Simulation summary

compound	system	theory	remark	result
TiN(111), with a full layer of F in the places of the next N	recoil ejection of N from the surface, kick along the outward normal to the N atom, which has 6 N-Ti bonds to the surface and lies 2.45 Å below the highest atom, 0.93 nm² cell at 0 K, one trajectory after a recoil of 17.59 eV	r2SCAN molecular dynamics	-	change in potential energy ΔU at t = 3.53 fs 2.05 eV; change in potential energy ΔU at t = 7.41 fs 5.13 eV; change in potential energy ΔU at t = 11.01 fs 6.58 eV; change in potential energy ΔU at t = 15.86 fs 8.16 eV; change in potential energy ΔU at t = 21.78 fs 8.58 eV; change in potential energy ΔU at t = 27.89 fs 9.36 eV
bare low-quartz SiO2(0001), reconstructed with surface siloxane bridges, plus 7.0 added HCl per nm²	recoil ejection of HCl from the surface, kick along the outward normal to the group HCl as a whole, which has no covalent bonds to the surface and whose Cl is outermost, 1.44 nm² cell at 0 K, one trajectory after a recoil of 0.1972 eV	r2SCAN molecular dynamics	may be off, as the trajectory didn't conserve energy well	change in potential energy ΔU at t = 49.3 fs 0.00 eV; change in potential energy ΔU at t = 100.3 fs 0.02 eV; change in potential energy ΔU at t = 157.3 fs 0.04 eV; change in potential energy ΔU at t = 226.3 fs 0.05 eV; change in potential energy ΔU at t = 314.8 fs 0.05 eV; change in potential energy ΔU at t = 403.3 fs 0.05 eV
clean Ru(10-10)	recoil ejection of Ru from the surface, kick 50° from the outward normal at a random open azimuth to the Ru atom, which has 8 Ru-Ru bonds to the surface and is outermost, 0.92 nm² cell at 0 K, one trajectory after a recoil of 17.2 eV	r2SCAN molecular dynamics	-	change in potential energy ΔU at t = 14.08 fs 1.44 eV; change in potential energy ΔU at t = 29.16 fs 2.53 eV; change in potential energy ΔU at t = 42.95 fs 3.06 eV; change in potential energy ΔU at t = 58.91 fs 4.06 eV; change in potential energy ΔU at t = 77.38 fs 4.99 eV; change in potential energy ΔU at t = 100.45 fs 5.74 eV
chlorinated monoclinic HfO2(-111) with 2.3 terminal Cl per nm² and 6.9 bridging Cl per nm²	recoil ejection of O from the surface, kick along the outward normal to the O atom, which has 4 O-Hf bonds to the surface and lies 3.14 Å below the highest atom, 1.31 nm² cell at 0 K, one trajectory after a recoil of 13.65 eV	r2SCAN molecular dynamics	-	change in potential energy ΔU at t = 4.25 fs 1.01 eV; change in potential energy ΔU at t = 8.78 fs 3.17 eV; change in potential energy ΔU at t = 13.02 fs 5.76 eV; change in potential energy ΔU at t = 19.13 fs 8.16 eV; change in potential energy ΔU at t = 26.32 fs 8.65 eV; change in potential energy ΔU at t = 32.56 fs 8.98 eV
initially bare Cu(111), then modified (added H: 6.1 per nm²)	recoil ejection of Cu from the surface, kick along the outward normal to the Cu atom, which has 9 Cu-Cu and 2 Cu-H bonds to the surface and lies 0.94 Å below the highest atom, 0.66 nm² cell at 0 K, one trajectory after a recoil of 5.279 eV	r2SCAN molecular dynamics	-	change in potential energy ΔU at t = 13.99 fs 0.28 eV; change in potential energy ΔU at t = 27.19 fs 0.76 eV; change in potential energy ΔU at t = 40.39 fs 1.46 eV; change in potential energy ΔU at t = 55.79 fs 2.35 eV; change in potential energy ΔU at t = 73.39 fs 3.29 eV; change in potential energy ΔU at t = 99.79 fs 4.31 eV
O/Al(111) at a coverage of 3.6 atoms/nm²	recoil ejection of AlO from the surface, kick along the outward normal to the group AlO as a whole with ligands that it shared with its neighbours, which has 6 Al-Al, 1 Al-O and 2 O-Al bonds to the surface and whose Al lies 0.61 Å below the highest atom, 0.83 nm² cell at 0 K, one trajectory after a recoil of 12.33 eV	r2SCAN molecular dynamics	-	change in potential energy ΔU at t = 7.28 fs 0.86 eV; change in potential energy ΔU at t = 14.6 fs 2.09 eV; change in potential energy ΔU at t = 22.01 fs 3.38 eV; change in potential energy ΔU at t = 31.16 fs 4.82 eV; change in potential energy ΔU at t = 40.97 fs 5.72 eV; change in potential energy ΔU at t = 51.33 fs 6.38 eV
initially clean Ge(100)-p(2×2) (asymmetric dimers) with 0.8 HBr/nm² added	recoil ejection of GeBr from the surface, kick along the outward normal to the group GeBr as a whole, which has 3 Ge-Ge bonds to the surface and whose Ge lies 2.23 Å below the highest atom, 1.28 nm² cell at 0 K, one trajectory after a recoil of 7.327 eV	r2SCAN molecular dynamics	-	change in potential energy ΔU at t = 181.19 fs 5.50 eV; change in potential energy ΔU at t = 225.19 fs 5.56 eV; change in potential energy ΔU at t = 275.79 fs 5.70 eV
bare Mo(110)	one impact of a neutral 35 eV Ar atom, incident along the normal, aimed at a point 0.1 Å from the middle of the widest gap between the top atoms, on a line that passes 1.56 Å from Mo at the top and 1.72 Å from Mo at the top, slab at 0 K, depths below the host's highest atom, negative above it	r2SCAN molecular dynamics	one trajectory, not a mean	change in potential energy ΔU at t = 34.9 fs 18.13 eV; change in potential energy ΔU at t = 47.7 fs 17.69 eV; change in potential energy ΔU at t = 71 fs 17.72 eV; change in potential energy ΔU at t = 103.4 fs 19.54 eV; change in potential energy ΔU at t = 132.3 fs 24.08 eV; change in potential energy ΔU at t = 160.6 fs 21.03 eV
bare Si0.5Ge0.5(100), with buckled dimers (p(2×2))	one impact of a neutral 15 eV Ar atom, incident along the normal, aimed at a point 0.1 Å from the middle of the widest gap between the top atoms, on a line that passes 0.51 Å from Ge 2.9 Å below the top and 1.52 Å from Ge 4.3 Å below the top, slab at 0 K, depths below the host's highest atom, negative above it	r2SCAN molecular dynamics	one trajectory, not a mean	change in potential energy ΔU at t = 1.3 fs -0.03 eV; change in potential energy ΔU at t = 8.9 fs 0.01 eV; change in potential energy ΔU at t = 16.6 fs 0.30 eV; change in potential energy ΔU at t = 24.4 fs 1.34 eV; change in potential energy ΔU at t = 32.7 fs 4.28 eV; change in potential energy ΔU at t = 45.8 fs 9.99 eV
H-terminated Si(111) (one H per surface Si) after addition of 5.2 HF per nm²	recoil ejection of H from the surface, kick along the outward normal to the H atom, which has 1 H-Si bond to the surface and lies 1.44 Å below the highest atom, 1.15 nm² cell at 0 K, one trajectory after a recoil of 4.168 eV	r2SCAN molecular dynamics	-	change in potential energy ΔU at t = 1.95 fs 0.55 eV; change in potential energy ΔU at t = 4.16 fs 1.71 eV; change in potential energy ΔU at t = 6.98 fs 2.78 eV; change in potential energy ΔU at t = 11.44 fs 3.31 eV; change in potential energy ΔU at t = 20.12 fs 3.68 eV; change in potential energy ΔU at t = 43.15 fs 3.74 eV
rearranged form of fluorinated wurtzite ZnO(10-10), with F	recoil ejection of F from the surface, kick 25° from the outward normal at a random open azimuth to the F atom, which has 2 F-Zn bonds to the surface and is outermost, 1.34 nm² cell at 0 K, one trajectory after a recoil of 6.659 eV	r2SCAN molecular dynamics	-	change in potential energy ΔU at t = 7.88 fs 1.15 eV; change in potential energy ΔU at t = 15.56 fs 2.53 eV; change in potential energy ΔU at t = 26.23 fs 3.72 eV; change in potential energy ΔU at t = 39.03 fs 4.40 eV; change in potential energy ΔU at t = 53.66 fs 4.72 eV; change in potential energy ΔU at t = 71.94 fs 4.83 eV
clean W(100)	recoil ejection of W from the surface, kick 25° from the outward normal at a random open azimuth to the W atom, which has 9 W-W bonds to the surface and is outermost, 0.80 nm² cell at 0 K, one trajectory after a recoil of 13.4 eV	r2SCAN molecular dynamics	-	change in potential energy ΔU at t = 153.09 fs 7.31 eV; change in potential energy ΔU at t = 194.86 fs 8.04 eV; change in potential energy ΔU at t = 251.62 fs 8.34 eV; change in potential energy ΔU at t = 319.02 fs 8.25 eV
rearranged amorphous Si3N4 with F and NH	one impact of a neutral 50 eV Ar atom, incident at 30° from the normal, on a line that passes 0.63 Å from N 1.0 Å below the top and 1.27 Å from H 0.8 Å below the top, slab at 0 K, depths below the host's highest atom, negative above it	r2SCAN molecular dynamics	one trajectory, not a mean; a learned potential made the glass	change in potential energy ΔU at t = 186.8 fs 24.06 eV; change in potential energy ΔU at t = 307.2 fs 17.72 eV
bare monoclinic WO3(001)	recoil ejection of O from the surface, kick along the outward normal to the O atom, which has 1 O-W bond to the surface and is outermost, 1.08 nm² cell at 0 K, one trajectory after a recoil of 8.301 eV	r2SCAN molecular dynamics	-	change in potential energy ΔU at t = 5.83 fs 3.36 eV; change in potential energy ΔU at t = 14.12 fs 5.88 eV; change in potential energy ΔU at t = 26.5 fs 7.00 eV; change in potential energy ΔU at t = 43.75 fs 7.19 eV